2-atom rhodium cluster adsorbed on the α-cristobalite SiO$_{2}$(101) surface bearing 2.4 trimethylsiloxy and 2.4 OH groups per nm², lowest in energy among the heaped or upright isomers
functional: r2SCAN+rVV10
remark: an atom lies within the surface
minimum Rh–Rh distance within the cluster: 2.21 Å
d$_{min}$(O_surf): 2.32 Å
net atomic charge summed over the cluster, Bader method: 0.12 e
sum of the Hirshfeld spin moments of the cluster atoms: 3.9 Bohr magnetons
adhesion energy of the cluster to the support, without cluster relaxation energy (positive = attractive): 1.20 eV

a 2-atom Rh cluster on fluorinated α-Al2O3(0001), with 15.3 bridging F per nm², lowest heaped or upright form
functional: r2SCAN+rVV10
minimum Rh–Rh distance within the cluster: 2.20 Å
d$_{min}$(F_surf): 2.75 Å
net atomic charge summed over the cluster, Bader method: 0.05 e
sum of the Hirshfeld spin moments of the cluster atoms: 3.9 Bohr magnetons
adhesion energy of the cluster to the support, without cluster relaxation energy (positive = attractive): 0.38 eV

a 5-atom Rh cluster on TiN(111), with a full layer of NH in the places of the next N, lowest heaped or upright form
functional: r2SCAN+rVV10
remark: an idealized termination
minimum Rh–Rh distance within the cluster: 2.35 Å
d$_{min}$(N_surf): 2.08 Å
net atomic charge summed over the cluster, Bader method: 0.24 e
sum of the Hirshfeld spin moments of the cluster atoms: 4.6 Bohr magnetons
adhesion energy of the cluster to the support, without cluster relaxation energy (positive = attractive): 3.19 eV

a 2-atom Rh cluster on bare tetragonal W2N(001), of the β-Mo2N type, lowest form found, including any reaction with the surface
functional: GGA-PBEsol
remark: it reacts with the surface, and a lower structure may well be missing; the surface is metastable, as it has a lower form
minimum Rh–Rh distance within the cluster: 2.62 Å
d$_{min}$(N_surf): 1.97 Å
net atomic charge summed over the cluster, Bader method: -0.97 e
sum of the Hirshfeld spin moments of the cluster atoms: 0.0 Bohr magnetons
adhesion energy of the cluster to the support, without cluster relaxation energy (positive = attractive): 10.88 eV

Rh_4 cluster on uncovered β-Mo$_{2}$N(001), lowest in energy among the heaped or upright isomers
functional: GGA-PBEsol
minimum Rh–Rh distance within the cluster: 2.46 Å
d$_{min}$(N_surf): 1.95 Å
net atomic charge summed over the cluster, Bader method: -1.26 e
sum of the Hirshfeld spin moments of the cluster atoms: 0.0 Bohr magnetons
adhesion energy of the cluster to the support, without cluster relaxation energy (positive = attractive): 11.92 eV

adsorbed rhodium cluster of 5 atoms on single-layer WS$_{2}$, lowest in energy among the heaped or upright isomers
functional: r2SCAN+rVV10
minimum Rh–Rh distance within the cluster: 2.39 Å
d$_{min}$(S_surf): 2.16 Å
net atomic charge summed over the cluster, Bader method: 0.48 e
sum of the Hirshfeld spin moments of the cluster atoms: 0.9 Bohr magnetons
adhesion energy of the cluster to the support, without cluster relaxation energy (positive = attractive): 5.46 eV

a 5-atom Rh cluster on monolayer 1T-PtSe2, lowest flat-lying form
functional: r2SCAN+rVV10
remark: the flat form isn't level
minimum Rh–Rh distance within the cluster: 2.64 Å
d$_{min}$(Se_surf): 2.28 Å
net atomic charge summed over the cluster, Bader method: 0.23 e
sum of the Hirshfeld spin moments of the cluster atoms: 0.5 Bohr magnetons
adhesion energy of the cluster to the support, without cluster relaxation energy (positive = attractive): 9.87 eV

Rh cluster with 3 atoms on Cu(111), lowest-energy 2D structure, lying flat
functional: r2SCAN+rVV10
minimum Rh–Rh distance within the cluster: 2.49 Å
d$_{min}$(Cu_surf): 2.37 Å
net atomic charge summed over the cluster, Bader method: -0.39 e
sum of the Hirshfeld spin moments of the cluster atoms: 2.7 Bohr magnetons
adhesion energy of the cluster to the support, without cluster relaxation energy (positive = attractive): 7.28 eV

Rh_2 cluster on uncovered β-Si$_{3}$N$_{4}$(0001), lowest-energy 2D structure, lying flat
functional: r2SCAN+rVV10
remark: the surface is metastable, as it has a lower form
minimum Rh–Rh distance within the cluster: 2.51 Å
d$_{min}$(N_surf): 1.94 Å
net atomic charge summed over the cluster, Bader method: 0.08 e
sum of the Hirshfeld spin moments of the cluster atoms: 1.5 Bohr magnetons
adhesion energy of the cluster to the support, without cluster relaxation energy (positive = attractive): 8.20 eV

3-atom rhodium cluster on oxygen-covered Ru(0001) (1/4 monolayer, hcp hollows, 2×2), lowest-energy 2D structure, lying flat
functional: r2SCAN+rVV10
remark: the slab's magnetism may be an artefact
minimum Rh–Rh distance within the cluster: 2.60 Å
d$_{min}$(Ru_surf): 2.53 Å
net atomic charge summed over the cluster, Bader method: 0.02 e
sum of the Hirshfeld spin moments of the cluster atoms: 2.7 Bohr magnetons
adhesion energy of the cluster to the support, without cluster relaxation energy (positive = attractive): 8.60 eV

4-atom Rh cluster adsorbed on Si(111) whose top Si atoms each carry one CH$_{3}$, lowest in energy among the heaped or upright isomers
functional: r2SCAN+rVV10
minimum Rh–Rh distance within the cluster: 2.42 Å
d$_{min}$(H_surf): 1.97 Å
net atomic charge summed over the cluster, Bader method: 0.05 e
sum of the Hirshfeld spin moments of the cluster atoms: 0.0 Bohr magnetons
adhesion energy of the cluster to the support, without cluster relaxation energy (positive = attractive): 1.42 eV

Rh_3 on clean monoclinic HfO$_{2}$($\bar{1}$11), lowest-energy 2D structure, lying flat
functional: r2SCAN+rVV10
minimum Rh–Rh distance within the cluster: 2.44 Å
d$_{min}$(O_surf): 2.15 Å
net atomic charge summed over the cluster, Bader method: 0.08 e
sum of the Hirshfeld spin moments of the cluster atoms: 4.7 Bohr magnetons
adhesion energy of the cluster to the support, without cluster relaxation energy (positive = attractive): 5.43 eV

a 4-atom Rh cluster on Ir(111), lowest flat-lying form
functional: r2SCAN+rVV10
minimum Rh–Rh distance within the cluster: 2.62 Å
d$_{min}$(Ir_surf): 2.56 Å
net atomic charge summed over the cluster, Bader method: 0.24 e
sum of the Hirshfeld spin moments of the cluster atoms: 4.2 Bohr magnetons
adhesion energy of the cluster to the support, without cluster relaxation energy (positive = attractive): 12.24 eV

Rh_5/θ-TaN(0001)-Ta (clean surface, Ta-terminated), lowest-energy 2D structure, lying flat
functional: GGA-PBEsol
minimum Rh–Rh distance within the cluster: 2.90 Å
d$_{min}$(Ta_surf): 2.45 Å
net atomic charge summed over the cluster, Bader method: -3.84 e
sum of the Hirshfeld spin moments of the cluster atoms: 0.0 Bohr magnetons
adhesion energy of the cluster to the support, without cluster relaxation energy (positive = attractive): 30.47 eV

Rh cluster with 5 atoms on Ag(111), lowest in energy among the heaped or upright isomers
functional: r2SCAN+rVV10
minimum Rh–Rh distance within the cluster: 2.48 Å
d$_{min}$(Ag_surf): 2.67 Å
net atomic charge summed over the cluster, Bader method: -0.09 e
sum of the Hirshfeld spin moments of the cluster atoms: 6.6 Bohr magnetons
adhesion energy of the cluster to the support, without cluster relaxation energy (positive = attractive): 7.18 eV

Rh_5 cluster adsorbed on a freestanding MoS$_{2}$ monolayer with a top-side S vacancy concentration of 1/16, lowest-energy 2D structure, lying flat
functional: r2SCAN+rVV10
minimum Rh–Rh distance within the cluster: 2.46 Å
d$_{min}$(S_surf): 2.15 Å
net atomic charge summed over the cluster, Bader method: 0.41 e
sum of the Hirshfeld spin moments of the cluster atoms: 2.2 Bohr magnetons
adhesion energy of the cluster to the support, without cluster relaxation energy (positive = attractive): 10.44 eV

6-atom Rh cluster on the bare GaN(10$\bar{1}$0) surface, lowest-energy 2D structure, lying flat
functional: r2SCAN+rVV10
remark: the flat form isn't level
minimum Rh–Rh distance within the cluster: 2.38 Å
d$_{min}$(N_surf): 1.96 Å
net atomic charge summed over the cluster, Bader method: 0.10 e
sum of the Hirshfeld spin moments of the cluster atoms: 3.8 Bohr magnetons
adhesion energy of the cluster to the support, without cluster relaxation energy (positive = attractive): 11.22 eV

Rh cluster with 5 atoms on Pt(111), lowest-energy 2D structure, lying flat
functional: r2SCAN+rVV10
remark: includes a change of the slab's own moment
minimum Rh–Rh distance within the cluster: 2.57 Å
d$_{min}$(Pt_surf): 2.58 Å
net atomic charge summed over the cluster, Bader method: 0.75 e
sum of the Hirshfeld spin moments of the cluster atoms: 7.2 Bohr magnetons
adhesion energy of the cluster to the support, without cluster relaxation energy (positive = attractive): 13.34 eV

2-atom Rh cluster on the bare NiAl(110) surface, lowest-energy 2D structure, lying flat
functional: r2SCAN+rVV10
minimum Rh–Rh distance within the cluster: 2.59 Å
d$_{min}$(Al_surf): 2.32 Å
net atomic charge summed over the cluster, Bader method: -1.99 e
sum of the Hirshfeld spin moments of the cluster atoms: 1.1 Bohr magnetons
adhesion energy of the cluster to the support, without cluster relaxation energy (positive = attractive): 7.52 eV

Rh_3 on clean rutile TiO$_{2}$(110), lowest-energy 2D structure, lying flat
functional: r2SCAN+rVV10
remark: depends on the slab's thickness
minimum Rh–Rh distance within the cluster: 2.45 Å
d$_{min}$(O_surf): 2.05 Å
net atomic charge summed over the cluster, Bader method: 0.59 e
sum of the Hirshfeld spin moments of the cluster atoms: 2.8 Bohr magnetons
adhesion energy of the cluster to the support, without cluster relaxation energy (positive = attractive): 4.90 eV

a 4-atom Rh cluster on monolayer 1T-SnS2, lowest heaped or upright form
functional: r2SCAN+rVV10
minimum Rh–Rh distance within the cluster: 2.46 Å
d$_{min}$(S_surf): 2.24 Å
net atomic charge summed over the cluster, Bader method: 0.62 e
sum of the Hirshfeld spin moments of the cluster atoms: 2.2 Bohr magnetons
adhesion energy of the cluster to the support, without cluster relaxation energy (positive = attractive): 6.29 eV

adsorbed rhodium cluster of 4 atoms on single-layer MoSe$_{2}$, lowest in energy among the heaped or upright isomers
functional: r2SCAN+rVV10
minimum Rh–Rh distance within the cluster: 2.54 Å
d$_{min}$(Se_surf): 2.31 Å
net atomic charge summed over the cluster, Bader method: 0.11 e
sum of the Hirshfeld spin moments of the cluster atoms: 3.4 Bohr magnetons
adhesion energy of the cluster to the support, without cluster relaxation energy (positive = attractive): 5.11 eV

2-atom Rh cluster on the bare GaAs(110) surface, lowest-energy motif found, surface reactions not excluded
functional: r2SCAN+rVV10
remark: an atom lies within the surface; it reacts with the surface, and a lower structure may well be missing
minimum Rh–Rh distance within the cluster: 2.75 Å
d$_{min}$(As_surf): 2.36 Å
net atomic charge summed over the cluster, Bader method: -0.71 e
sum of the Hirshfeld spin moments of the cluster atoms: 0.0 Bohr magnetons
adhesion energy of the cluster to the support, without cluster relaxation energy (positive = attractive): 7.59 eV

Rh_2 cluster on the clean W-terminated WC(0001) surface, lowest-energy 2D structure, lying flat
functional: r2SCAN+rVV10
minimum Rh–Rh distance within the cluster: 2.88 Å
d$_{min}$(W_surf): 2.46 Å
net atomic charge summed over the cluster, Bader method: -1.23 e
sum of the Hirshfeld spin moments of the cluster atoms: 0.6 Bohr magnetons
adhesion energy of the cluster to the support, without cluster relaxation energy (positive = attractive): 10.25 eV